Computed values

Formula & Space group & Functional & Formation enthalpy [eV per atom] \\
\hline
cubic Ge$_5$C$_3$ & P-43m, #215 & DFT (PBEsol) & 0.6 \\